Simulation summary

Within PBEsol, Al5Cu3 (#12) (under an applied pressure of 4 GPa) is found to have a V/N of 13.6 Å³/atom.